Within rev-vdW-DF2//r2SCAN+rVV10, CO2(ads) on β-Si3N4(0001), surface termination 6.0 OH/nm² + 6.0 NH/nm² (coverage 0.67 per nm², intact) (remark: not checked against measurements; the surface is metastable, as it has a lower form) is found to have an E_slab+ads − E_slab − E_ads,free of -0.23 eV.

Within r2SCAN ΔSCF on r2SCAN+rVV10 geometries, an Al atom (bonded to 2 C and Cl, and to Ni of the surface) of intact adsorbed AlMe2Cl on bare NiAl (110) substrate (coverage 1.08 per nm²) (remark: its lab check passed, but had no case like this) is found to have a ΔE_B(Al 2p3/2) relative to the substrate line of 0.07 eV, an initial-state contribution to the Al 2p3/2 core-level shift relative to the substrate peak of -0.50 eV and a screening component of the substrate-referenced aluminum 2p3/2 binding-energy shift of 0.57 eV.

Within transition-state theory on rev-vdW-DF2//r2SCAN+rVV10, the reaction Mo(cht)(CO)3 → Mo(cht)(CO)2* + CO* (Mo(cht)(CO)3 = tricarbonyl(cycloheptatriene)molybdenum) at a full inhibitor layer of acetic acid (bound by AcOH → C2H3O2* + ½ H2; 5.6 per nm²), less one molecule per cell, on bare TiN(100) (1.78 nm² cell, gas at 10 Pa) (remark: not checked against measurements; a higher saddle may lie on the way; from a constrained structure, not a true saddle; its electronic state is in doubt; with estimated vibrations) is found to have a k_B T² d ln k/dT for the reaction from the adsorbed state at 250 °C of 1.07 eV, a log10 of the first-order rate constant for reaction of the adsorbed species, in s⁻¹, at 250 °C of 2.7, a decadic logarithm of the reverse reaction rate constant, k in s⁻¹, at 250 °C of 11.5 and a log10(forward TOF / s⁻¹) at 250 °C, without the back reaction of -4.8.

Within rev-vdW-DF2 on r2SCAN+rVV10 geometries, one HCl molecule in densified amorphous SiO2 (at one cell's lowest site, centred 2.73 Å from the nearest atom of the undisturbed glass, closest contact H to O 1.70 Å) (remark: not checked against measurements; the glass is a bond-switching model; for the intact gas, which may also react with the glass) is found to have a solution energy (relative to the free gas, negative if bound) of 0.08 eV.

Within PBE0-D3(BJ)//ωB97X-D3(BJ), the gas-phase dissociative ionization e⁻ + GaCl2(SMe) → GaCl(SMe)⁺ + Cl + 2 e⁻ (remark: not checked against measurements) is found to have a 0 K thermochemical limit for the reaction of 11.56 eV.

Within scalar-relativistic LDA, an isolated pair of neutral Br and Re atoms (lowest electronic state found, spin-unrestricted) (remark: unlike r2SCAN's) is found to have a net number of unpaired electrons at 1.5 Å of 0.00.

Within B2GP-PLYP-D3(BJ)//ωB97X-D3(BJ), the gas-phase dissociative electron attachment e⁻ + Sn(SiH3)3 → Sn(SiH3)2⁻ + SiH3 (remark: not checked against measurements) is found to have a 0 K thermochemical limit for the reaction of 0.13 eV.

CF2 adsorbed on a free monolayer of MoS2 (coverage 0.72 per nm², intact) was studied in RPA+rSE@PBEsol//r2SCAN+rVV10 (remark: not checked against measurements; probably bound too strongly, as single excitations are large), where its E_slab+ads − E_slab − E_ads,free equals -0.13 eV.

Within harmonic transition-state theory on optB88-vdW//rev-vdW-DF2, the reaction (Cp)* + O* → cyclo[CCHCHCHCH]* + OH* on Ru(0001) (remark: the same calculation in rev-vdW-DF2 missed its lab check on barriers) is found to have a log10 of the site-normalized forward rate constant in s⁻¹ at unit coverages, 200 °C of -5.1, a log10 of the site-normalized forward rate constant in s⁻¹ at unit coverages, 300 °C of -2.0, a log10 of the site-normalized forward rate constant in s⁻¹ at unit coverages, 400 °C of 0.3 and a log10 of the reverse rate constant in s⁻¹ at 300 °C, per site at unit coverages of 7.2.

Within PBEsol ΔSCF on r2SCAN+rVV10 geometries, a Cl atom (bonded to Mo) of intact adsorbed MoO2Cl2 on clean (0001) surface of cobalt (coverage 1.19 per nm²) (remark: not checked against measurements; partly dissociated, with a bond stretched by over 18%; at best metastable, as a reacted form is lower) is found to have a Cl 2p3/2 binding energy shift relative to Cl bonded to Mo in gas-phase MoO2Cl2 (work function of the adsorbate-free surface added) of -3.36 eV.

Within LDA, antipolar Pbca-ZrO2 with 18.8% of the host cations replaced by cerium (stress-free, one quasi-random Zr26Ce6O64 cell) is found to have a minimum pseudocubic lattice parameter of 5.085 angstrom, an intermediate pseudo-cubic cell parameter of 5.112 angstrom and a pseudocubic long-axis length of 5.248 angstrom.

A Sb-on-Ta substitution (Sb_Ta) in Aurivillius-phase SrBi2Ta2O9 (space group Cmc2_1, #36) was studied in r²SCAN (remark: this charge state isn't settled), where its minimum Sb–O interatomic distance in charge state +2 equals 1.89 angstrom, its magnitude of the Sb displacement from its lattice site for defect charge +2 equals 0.27 angstrom, its minimum Sb–O interatomic distance in charge state 0 equals 1.93 angstrom, its magnitude of the Sb displacement from its lattice site for defect charge 0 equals 0.05 angstrom, its minimum Sb–O interatomic distance in charge state -2 equals 2.04 angstrom and its magnitude of the Sb displacement from its lattice site for defect charge -2 equals 0.13 angstrom.

Within LAK on r2SCAN geometries, an O atom (bonded to 3 In and 1 Ga; 3.23 Å from the defect) at interstitial H (charge -1; as a hydroxyl; nearest metals In at 2.6 Å, In at 2.8 Å, In at 2.9 Å, Ga at 3.0 Å and In at 3.1 Å) in amorphous InGaZnO_x (In/Ga/Zn molar ratio 2/2/1) (remark: such values missed their lab check; a learned potential made the glass; the structure isn't a minimum in HSE06; metals trap two of the electrons, and in HSE06 such forms are almost never as stable as charge +1; includes a lasting rearrangement of the glass) is found to have a NQCC C_Q for ¹⁷O of 3.10 MHz.

The reaction Ge (adatom) + Sb (top layer) → Ge (top layer) + Sb (adatom) (incorporation of an adatom) on clean Si(001)-(2×1) surface with Sb as the topmost atomic layer (2.36 nm² cell) was studied in r2SCAN+rVV10 (remark: includes a rearrangement of the surface), where its mean Ge-host bond distance (Ge in the surface layer) equals 2.56 angstrom.

Within DD-PBE0 on r2SCAN geometries, K_i in amorphous MgAl2O4 (charge +1, mean over cells) (remark: not checked against measurements; a learned potential made the glass; a lower path may be missing) is found to have an energy barrier to migrate 10 Å from the most stable site of 3.56 eV.

A Zn atom (bonded to 4 O; 3.48 Å from the defect) at an O vacancy (charge +2; the missing O was bonded to 2 Ga and 2 Zn; nearest metals Zn at 1.6 Å, Zn at 2.1 Å, Ga at 2.4 Å, Ga at 2.9 Å and Zn at 3.1 Å) in amorphous oxide of Ga and Zn in the atomic ratio 1:2 was studied in LAK on r2SCAN geometries (remark: such values missed their lab check; a learned potential made the glass; includes a lasting rearrangement of the glass), where its electric quadrupole interaction constant C_Q(⁶⁷Zn) equals 29.2 MHz.

interstitial H near the Ge(001)/GeO2 interface (6.3 Å into the Ge from interface 1, bonded to 2 Ge at charge +1, bonded to 1 Ge at charge -1) was studied in HSE06 (remark: one site in one model; its depth differs with its charge; this method missed its lab check), where its U_eff (q = 0) equals -0.38 eV.

the O-site N dopant in amorphous InGaZnO (In/Ga/Zn = 3/2/1) (mean over sites) was studied in HISS (remark: a learned potential made the glass; not checked against measurements, and a related check on crystals missed), where its (+1/-1) level's depth below the conduction band minimum equals 1.31 eV and its (+1/-1) level relative to the valence band maximum equals 2.05 eV.

Within HSE06 ΔSCF on r2SCAN+rVV10 geometries, an O atom (bonded to Mo, and to Ge of the surface) of intact adsorbed MoO2Cl2 on adsorbate-free Ge(100) with buckled Ge-Ge dimers in a p(2×2) arrangement (coverage 0.78 per nm²) (remark: its lab check passed, but had no case like this; less sure, as electrons probably drifted into a level that the hole pulls down) is found to have an O 1s core-electron binding energy (CEBE) from the adsorbate-free substrate's vacuum level on a scale anchored to one measured line of 535.53 eV.

Within transition-state theory on CCSD(T)//PBE0-D3(BJ), the gas-phase reaction Hf(NMe2)3(OiPr) → Hf(NMe2)3(OH) + propene (remark: not checked against measurements) is found to have a common logarithm of the unimolecular rate coefficient in the high-pressure limit (s⁻¹), 200 °C of -17.2, a common logarithm of the unimolecular rate coefficient in the high-pressure limit (s⁻¹), 300 °C of -11.8 and a common logarithm of the unimolecular rate coefficient in the high-pressure limit (s⁻¹), 400 °C of -8.0.

Within RPBE//rev-vdW-DF2, the reaction RhCl2* + H* → RhCl* + HCl* on the Rh(111) surface (remark: this method puts whole depositions too far uphill) is found to have a surface reaction energy ΔE, each adsorbate in its own cell of 1.46 eV.

Re at the Mo(110)/α-Al2O3(0001) coincidence interface with Al-terminated α-Al2O3 (one solute atom per 0.77 nm², matched at 11:4 surface cells, rotated by 7.1°, Al2O3 strained by 2.4% and -3.9%) was studied in RPBE (remark: the same calculation in r2SCAN missed its lab check; an idealized interface, with no sites tried inside the Al2O3; the cell's two interfaces act on each other across the thin layer), where its solute-induced change in the work of separation per solute atom in the Rice-Wang model, solute on the Mo side after fracture (negative = embrittling) equals 0.16 eV.

Within r2SCAN+rVV10, a free-standing (110) slab of monoclinic (P21/c) HfO2 with 8 cation layers (bare) (remark: not checked against measurements) is found to have an average Bader charge per cation in cation layer 1 from each surface, both sides averaged of 2.58 e, an average Bader charge per cation in cation layer 2 from each surface, both sides averaged of 2.63 e, an average Bader charge per cation in cation layer 3 from each surface, both sides averaged of 2.65 e and an average Bader charge per cation in cation layer 4 from each surface, both sides averaged of 2.65 e.

Pt diffusing interstitially in HfZrO4 (space group Pc, #7) (an ordered alloy, path: the lowest for long-range travel along one line, charge +2) was studied in HSE06 (remark: a rival form or path lies close; not checked against measurements), where its migration volume (positive if pressure raises the barrier) equals 4.6 Å3, its dE_m/dε for in-plane biaxial strain, (001) plane (ε > 0 in tension) equals 3 meV/% and its strain derivative of the migration barrier for uniaxial stress along [100] (tensile strain positive) equals 35 meV/%.